With DFT-PBEsol, we obtain for HgCa₃F₈ (space group No. 221) an electron effective mass m* of 0.64 m0.